Formula  Space group  Case  Theory  Result
zirconium carbide (Zr3C2)  C2/m  constrained to the Ti3C2 lattice  r2SCAN  λe-ph 0.391; electron MFP at 300 K 6.883 nm
cadmium mercury telluride (CdHg2Te3)  Cmc21  -  r2SCAN  maximum zone-centre vibrational frequency of the computational cell 145.9 cm⁻¹; energy relative to the composition-weighted average of CdTe and HgTe in their P63mc forms 4.289 meV atom⁻¹